Computed values

formula	symmetry	theory	remark	formation energy per atom [eV per atom]
Li2TaPO6	R3	r2SCAN	doubtful: it includes the strain energy of another functional's geometry	-2.54
TbV2B2	Fddd	PBE	-	-0.14
GdPdIn4	P21/m	PBE+U	-	-0.44
Sc2CuS4	I4/mmm	SevenNet-0 (machine-learned potential)	-	-1.03